When the (010) surface plane of PdSeS in P2_12_12_1 (slab thickness = 11.5 Å) is calculated with DFT-PBEsol, the specific surface energy is 0.65 J/m^2. We ran DFT-PBEsol on the (001) surface plane of AgAl3 in C2/m (slab thickness = 4.8 Å) and found that its specific surface energy is 0.91 J/m^2.